DFT-r2SCAN gives the inner-shell 1s electrons of N atoms in C1 F1 La1 N2 in Cmcm (reference: TiN, in space group 225) an E_B referred to the valence-band maximum (VBM) of 396.40 eV, a core-level shift of -0.77 eV, a core-level binding energy shift due to initial-state effects of -2.47 eV and a BE shift due to core-hole screening of 1.71 eV.
DFT-r2SCAN predicts that the inner-shell 3d electrons of Se atoms in Cd1 Cu2 Ge1 S2 Se2 in C2 (reference: 2H-NbSe2, in space group 194) has an E_B referred to the valence-band maximum (VBM) of 54.30 eV, a core-level shift of 1.20 eV, a core-level binding energy shift due to initial-state effects of 0.71 eV and a BE shift due to core-hole screening of 0.49 eV.
DFT-r2SCAN predicts that the inner-shell 1s electrons of O atoms in cassiterite (tin dioxide) (reference: IrO2, in space group 136) has an E_B referred to the valence-band maximum (VBM) of 528.53 eV, a core-level shift of -1.47 eV, a core-level binding energy shift due to initial-state effects of -3.13 eV and a BE shift due to core-hole screening of 1.66 eV.
DFT-HSE06 predicts that the inner-shell 3d5/2 electrons of Ba atoms in Ba1 F4 Pd1 in I4/mcm has an E_B referred to the valence-band maximum (VBM) of 773.89 eV.
DFT-HSE06 gives the inner-shell 1s electrons of O atoms in α-tellurium dioxide an E_B referred to the valence-band maximum (VBM) of 527.49 eV.
DFT-r2SCAN gives the inner-shell 3d electrons of Nb atoms in cation-ordered rock-salt lithium orthoniobate (reference: niobium, in space group 229) an E_B referred to the valence-band maximum (VBM) of 204.34 eV, a core-level shift of 2.04 eV, a core-level binding energy shift due to initial-state effects of -0.13 eV and a BE shift due to core-hole screening of 2.17 eV.
DFT-HSE06 gives the inner-shell 3d5/2 electrons of As atoms in alpha-arsenic telluride in C2/m an E_B referred to the valence-band maximum (VBM) of 41.11 eV.
r2SCAN+U predicts that the inner-shell 1s electrons of O atoms in Ba1 Ni4 O8 in R-3m has an E_B referred to the valence-band maximum (VBM) of 528.90 eV.
DFT-HSE06 predicts that the inner-shell 1s electrons of O atoms in Al4 Ba1 O7 in Pnma has an E_B referred to the valence-band maximum (VBM) of 527.00 eV.
DFT-HSE06 gives the inner-shell 2p3/2 electrons of Si atoms in rankinite (tricalcium disilicate) an E_B referred to the valence-band maximum (VBM) of 98.23 eV.
DFT-HSE06 predicts that the inner-shell 3d5/2 electrons of As atoms in indium arsenide has an E_B referred to the valence-band maximum (VBM) of 39.75 eV.
DFT-HSE06 predicts that the inner-shell 2p3/2 electrons of S atoms in 3R-niobium disulfide has an E_B referred to the valence-band maximum (VBM) of 160.40 eV.
DFT-HSE06 predicts that the inner-shell 1s electrons of O atoms in B6 Ba3 O16 Si2 in P-1 has an E_B referred to the valence-band maximum (VBM) of 527.97 eV.
r2SCAN+U gives the O 1s core level of MgInMoO4 in Imma an E_B referred to the valence-band maximum (VBM) of 529.28 eV.
DFT-HSE06 predicts that the inner-shell 3d5/2 electrons of Cd atoms in cadmoselite (cadmium selenide) has an E_B referred to the valence-band maximum (VBM) of 401.70 eV.
DFT-r2SCAN gives the inner-shell 3d electrons of As atoms in ordered GaSb0.75As0.25 in P-43m (reference: arsenic, in space group 166) an E_B referred to the valence-band maximum (VBM) of 40.88 eV, a core-level shift of -0.82 eV, a core-level binding energy shift due to initial-state effects of -0.93 eV and a BE shift due to core-hole screening of 0.11 eV.
DFT-r2SCAN gives the inner-shell 2p electrons of Ga atoms in perovskite YGaO3 (reference: gallium, in space group 64) an E_B referred to the valence-band maximum (VBM) of 1114.93 eV, a core-level shift of -1.47 eV, a core-level binding energy shift due to initial-state effects of -3.53 eV and a BE shift due to core-hole screening of 2.06 eV.
DFT-r2SCAN predicts that the inner-shell 1s electrons of O atoms in cubic indium oxide (reference: IrO2, in space group 136) has an E_B referred to the valence-band maximum (VBM) of 527.87 eV, a core-level shift of -2.13 eV, a core-level binding energy shift due to initial-state effects of -3.43 eV and a BE shift due to core-hole screening of 1.30 eV.
DFT-HSE06 gives the inner-shell 3d5/2 electrons of La atoms in delafossite LaCuO2 an E_B referred to the valence-band maximum (VBM) of 827.28 eV.
DFT-HSE06 gives the Ga 2p3/2 core level of Y3GaO6 in Cmc21 an E_B referred to the valence-band maximum (VBM) of 1111.85 eV.
DFT-r2SCAN gives the inner-shell 1s electrons of O atoms in B7 Cl1 Cu3 O13 in F-43c (reference: IrO2, in space group 136) an E_B referred to the valence-band maximum (VBM) of 530.51 eV, a core-level shift of 0.51 eV, a core-level binding energy shift due to initial-state effects of -2.07 eV and a BE shift due to core-hole screening of 2.57 eV.
DFT-r2SCAN gives the O 1s core level of AuRu2O3F6 in Cm (reference: IrO2, in space group 136) an E_B referred to the valence-band maximum (VBM) of 528.87 eV, a core-level shift of -1.13 eV, a core-level binding energy shift due to initial-state effects of -1.06 eV and a BE shift due to core-hole screening of -0.07 eV.
DFT-r2SCAN predicts that the inner-shell 3d electrons of Zr atoms in O4 V1 Zr1 in P2/c (reference: zirconium, in space group 194) has an E_B referred to the valence-band maximum (VBM) of 181.42 eV, a core-level shift of 2.62 eV, a core-level binding energy shift due to initial-state effects of 0.90 eV and a BE shift due to core-hole screening of 1.72 eV.
DFT-r2SCAN gives the inner-shell 2p electrons of Si atoms in O5 Si2 Sr1 in Cmce (reference: silicon, in space group 227) an E_B referred to the valence-band maximum (VBM) of 100.64 eV, a core-level shift of 1.85 eV, a core-level binding energy shift due to initial-state effects of -0.21 eV and a BE shift due to core-hole screening of 2.06 eV.
DFT-HSE06 predicts that the inner-shell 2p3/2 electrons of Ti atoms in ordered Hf0.75Ti0.25O2 in I-42m has an E_B referred to the valence-band maximum (VBM) of 455.00 eV.
DFT-r2SCAN gives the inner-shell 3d electrons of Sb atoms in wurtzite-derived Mg2SbN3 in Cmc21 (reference: antimony, in space group 166) an E_B referred to the valence-band maximum (VBM) of 528.34 eV, a core-level shift of 0.14 eV, a core-level binding energy shift due to initial-state effects of -1.24 eV and a BE shift due to core-hole screening of 1.39 eV.
DFT-HSE06 gives the inner-shell 2p3/2 electrons of Zn atoms in ordered Cd0.875Zn0.125Te in F-43m an E_B referred to the valence-band maximum (VBM) of 1018.67 eV.
DFT-HSE06 gives the inner-shell 1s electrons of N atoms in H1 K1 N1 O2 P1 in R-3 an E_B referred to the valence-band maximum (VBM) of 395.52 eV.
DFT-r2SCAN gives the inner-shell 3d electrons of Ba atoms in Ba1 O7 Si2 Zn2 in Cmcm (reference: barium, in space group 229) an E_B referred to the valence-band maximum (VBM) of 778.58 eV, a core-level shift of -1.92 eV, a core-level binding energy shift due to initial-state effects of -4.33 eV and a BE shift due to core-hole screening of 2.41 eV.
DFT-HSE06 predicts that the inner-shell 3d5/2 electrons of Ba atoms in Ba2 F6 Pd1 in Cmce has an E_B referred to the valence-band maximum (VBM) of 773.80 eV.
DFT-r2SCAN gives the inner-shell 2p electrons of P atoms in body-centered cubic silver phosphate (reference: CoP, in space group 62) an E_B referred to the valence-band maximum (VBM) of 131.82 eV, a core-level shift of 2.32 eV, a core-level binding energy shift due to initial-state effects of 0.14 eV and a BE shift due to core-hole screening of 2.18 eV.
DFT-HSE06 predicts that the inner-shell 3d5/2 electrons of Zr atoms in ordered Hf0.75Zr0.25O2 in P1 has an E_B referred to the valence-band maximum (VBM) of 178.15 eV.